crystal & system & functional & remark & result \\
\hline
the aqueous cleavage of the Si-C bond of SiH-CH2 at a corner of the cage Si4(CH2)6, whose other corners bear H (a cluster model of SiC) by acid hydrolysis with H3O⁺ & 3 further explicit waters, etchant at 1 mol/L, dissociative path & r2SCAN-D4/SMD//B3LYP-D4 & this method missed its lab check; in ωB97M-V/SMD it lies below a neighboring minimum, so is no barrier from that side; probably too high, as the hydronium must stay beside the bond & Gibbs energy of the second transition state relative to the separated reactants (Si-C breaks, 25 °C) 163.6 kJ/mol \\
hydrolytic cleavage of the Si-O bond in aqueous Si(CH$_3$)$_2$F-OSiH$_3$ (a cluster representing a low-k OSG dielectric) & associative reaction in pure water with 3 more waters included explicitly & LC-ωPBE-D3(BJ)/SMD//B3LYP-D4 & this method missed its lab check; in ωB97M-V/SMD it lies below a neighboring minimum, so is no barrier from that side & Gibbs free energy of the second transition state (H transfer) relative to the separated reactants at 25 °C 89.0 kJ/mol; Gibbs free energy of TS3 (Si-O bond cleavage and H transfer) relative to the separated reactants at 25 °C 88.2 kJ/mol \\